compound & space group & case & method & remark & result \\
\hline
amorphous HfO2 with 6.7 OH per nm² & - & reaction FC6H4NH2 → FC6H4NH2* (which only swaps a proton with the surface), 1.19 nm² cell, gas at 10 Pa & transition-state theory on HSE06-D3(BJ)//r2SCAN+rVV10 & r2SCAN+rVV10 missed its lab check on sticking probabilities; a lower path may exist; one patch of a glass that a learned potential made; other bonds change too; the product can fall back, so it assumes a further step that takes 1 s; the saddle may be that of another motion; the step only swaps a proton, and leaves the molecule whole & log10 of the net turnover frequency in s⁻¹ at 150 °C, neglecting competing reactions -0.6; log10 of the net turnover frequency in s⁻¹ at 250 °C, neglecting competing reactions -0.4; log10 of the net turnover frequency in s⁻¹ at 350 °C, neglecting competing reactions -2.5; log10 of the net turnover frequency in s⁻¹ at 450 °C, neglecting competing reactions -4.1 \\
short-circuited CoSi$_{2}$(111)/GaN(0001)/CoSi$_{2}$(111) capacitor with a wurtzite film and Si-terminated electrodes & - & 8 cation planes thick, fluorite-type CoSi2 strained to fit the film, abrupt single-domain model, planes counted from the interface that the polarization points away from & r2SCAN+rVV10 & not checked against measurements; an electrode reconstructed & LDOS at E$_{F}$ (cation plane 1) 0.010 per eV per cation; LDOS at E$_{F}$ (cation plane 2) 0.0010 per eV per cation; LDOS at E$_{F}$ (cation plane 3) 0.00019 per eV per cation; LDOS at E$_{F}$ (cation plane 4) 6.3e-05 per eV per cation; LDOS at E$_{F}$ (cation plane 5) 0.00025 per eV per cation; LDOS at E$_{F}$ (cation plane 6) 0.0014 per eV per cation \\
gaseous AlH2(NMe2) & - & name: (dimethylamido)dihydridoaluminium & ωB97M-V//ωB97X-D3(BJ) & not checked against measurements & adiabatic ionisation potential (AIP) 8.11 eV \\
amorphous InGaZnO$_{4}$ cooled from the melt at 3 K/ps & - & O atom (neighbours Ga at 1.83 Å (which has 4 O), In at 2.20 Å (5 O), In at 2.26 Å (6 O), In at 2.42 Å (6 O); 3.34 Å from the defect) at an O vacancy (charge +1; the missing O was bonded to 2 In and 1 Ga; nearest metals In at 2.0 Å, Ga at 2.0 Å, In at 2.1 Å, Ga at 3.3 Å and Zn at 3.5 Å) & DFT (r2SCAN) & a learned potential made the glass; it may ionize in a larger cell; this form is never the stable one in HSE06 & spin-up minus spin-down s-electron count in the atomic PAW sphere 0.005 electrons; on-site p spin magnetisation within the PAW radius 0.044 electrons \\
isolated neutral Na–Ge atom pair & - & head-on approach along the lowest potential curve found, at the stated c.m. energy & scalar-relativistic CCSD(T) & not checked against measurements & r$_{min}$ at 1 eV 1.934 Å; r$_{min}$ at 3 eV 1.757 Å; r$_{min}$ at 10 eV 1.449 Å; r$_{min}$ at 30 eV 1.148 Å; r$_{min}$ at 100 eV 0.881 Å; r$_{min}$ at 300 eV 0.665 Å \\
SiH4 adsorbed on α-quartz SiO2(10-10) with 7.6 vicinal silanols per nm² & - & coverage 0.76 per nm², intact & RPA@PBEsol//r2SCAN+rVV10 & not checked against measurements & ΔE$_{ads}$ (negative means binding) -0.13 eV \\
splitting of surface-bound N$_{2}$H$_{4}$ into 2 surface-bound NH$_{2}$ fragments on molybdenum(110) with a pre-existing chlorine coverage of 8.9 atoms per nm² & - & cell cross-section 1.12 nm^2 & rev-vdW-DF2 & not checked against measurements; the layer rearranges into a higher form than its reference, and a lower one may exist & ΔE of reaction with adsorbates at infinite separation -1.73 eV \\
Zr(NMe2)4 adsorbed on hydroxylated α-Al2O3(0001), with 15.3 bridging OH per nm² & - & coverage 0.73 per nm², intact & r2SCAN+rVV10 & not checked against measurements & ΔE$_{ads}$ (negative means binding) -1.51 eV \\
the gas-phase dissociation IrH2Cl⁺ → IrH2⁺ + Cl & - & - & ωB97M-V//ωB97X-D3(BJ) & not checked against measurements & energy of dissociation at 0 K 3.04 eV \\
polar Pca2₁ phase of HfO$_{2}$ with 3.12 cat.% Sr and compensating vacancies on 1.56% of O sites & - & (111) film, +3% biaxial strain, Hf$_{31}$SrO$_{63}$ SQS cell, homogeneous polarization switching via Pbcm with O crossing the cation planes & r2SCAN+rVV10 & this method missed its lab check; real films switch at far lower fields & intrinsic coercive field for forward switching, from the steepest slope of the energy path 19.3 MV/cm; E$_{c}$ (intrinsic, max. path slope, backward) 17.5 MV/cm \\
bare ruthenium(0001) & - & bis(ethylcyclopentadienyl)ruthenium adsorbed on a full inhibitor layer of diethyl sulfide (bound by Et2S → C2H5S* + C2H5*; 2.5 per nm²), simulation cell cross-section 1.57 nm² & transition-state theory on r2SCAN+rVV10 & not checked against measurements; with estimated vibrations & Arrhenius parameter E$_{a}$ of molecular desorption at 250 °C 0.69 eV; log10 of the desorption prefactor of the molecularly adsorbed species in s⁻¹ at 250 °C 18.2; log10 of the rate coefficient for molecular desorption in s⁻¹ at 150 °C 10.0; log10 of the rate coefficient for molecular desorption in s⁻¹ at 250 °C 11.6; log10 of the rate coefficient for molecular desorption in s⁻¹ at 350 °C 12.7 \\
Ta$_{2}$N & P-31m & Co incorporated on the N sublattice ($\mathrm{Co_{N}}$), lowest-energy inequivalent site, rich limits bounded by the elemental phases or spontaneous vacancy formation, competing compounds not considered & DFT (r2SCAN) & not checked against measurements & heat of solution of bulk cobalt at the Ta-rich limit 2.77 eV; heat of solution of bulk cobalt at the N-rich limit 5.85 eV \\
GaAs & - & C in an interstitial position ($\mathrm{C_{i}}$) & DD-RSH-CAM & - & closest carbon–arsenic distance, charge state +1 1.90 Å; closest carbon–arsenic distance, charge state 0 1.83 Å; closest carbon–arsenic distance, charge state -1 1.87 Å \\
3-layer stack of InSe in AbbA CaaC AbbA stacking & - & stacking read from the bottom up, capitals denote anions, perpendicular displacement field D/ε0, positive from bottom to top, ions clamped & r2SCAN+rVV10 & not checked against measurements & calculated band-gap energy at -2 V/nm 1.168 eV; calculated band-gap energy at -1 V/nm 1.263 eV; calculated band-gap energy at -0.4 V/nm 1.292 eV; calculated band-gap energy at 0 V/nm 1.297 eV; calculated band-gap energy at 0.4 V/nm 1.292 eV; calculated band-gap energy at 1 V/nm 1.263 eV \\
gas-phase reaction Ir(MeCp)(C4H6) → Ir(C4H6) + MeCp & - & C4H6: butadiene & a collision-limit estimate on ωB97M(2)//PBE0-D3(BJ) & not checked against measurements & log10 of the upper-bound first-order rate constant (s⁻¹) in the high-pressure limit at 200 °C -40.6; log10 of the upper-bound first-order rate constant (s⁻¹) in the high-pressure limit at 300 °C -29.9; log10 of the upper-bound first-order rate constant (s⁻¹) in the high-pressure limit at 400 °C -22.3 \\
the gas-phase dissociative electron attachment e⁻ + SeCl(NHMe) → Se(NHMe)⁻ + Cl & - & - & CCSD(T)//ωB97X-D3(BJ) & not checked against measurements & thermochemical threshold at 0 K 1.13 eV \\